Computed values

1. RhMgSb (F-43m): DFT-r2SCAN calculated VBM–CBM gap 0.0 eV
2. PtTm4Ge3 (Pmm2): DFT-r2SCAN bulk modulus 96 GPa
3. ZnMn3O7 (R-3), neutral O vacancy: DFT-r2SCAN change in total cell magnetization due to one vacancy 2 Bohr magnetons
4. SrMo2O11Se2 (P-1): r²SCAN+rVV10 shear modulus of elasticity 26 GPa, E-modulus 65 GPa
5. pyrochlore Tc2Nd2O7(210): DFT-r2SCAN (remark: may be polar) surface energy σ 1.8 J/m2
6. CuSmGe (P6_3/mmc): DFT-r2SCAN shear modulus of elasticity 58 GPa, E-modulus 144 GPa
7. CoHoSi2 (Cmcm): DFT-r2SCAN shear modulus of elasticity 66 GPa, E-modulus 171 GPa
8. nevskite (BiSe) (P-3m1): r²SCAN+D4 ρ_calc 7.88 g cm⁻³, ΔE vs. competing phases 5 meV/atom, DOS at the Fermi level 0.06 per eV per atom [observed: density 7.98 g/cm³]
9. ordered CdTe0.2Se0.8 (P3m1), S_i defect: r²SCAN+rVV10 binding energy for single-S insertion -0.94 eV, relaxation volume of one S interstitial 13.3 Å3, net cell magnetic moment change ΔM for one added S atom 0.00 Bohr magnetons
10. Ag2ZnIn2S5 (Cm), interstitial H: r²SCAN, against HSE06's band edges H⁺ interstitial formation energy at the valence band edge 0.30 eV
11. CdZn3Se4 (P-43m): DFT-HSE06 E_form -0.8 eV per atom
12. CuSc2Si2 (P4/mbm): DFT-r2SCAN bulk modulus 109 GPa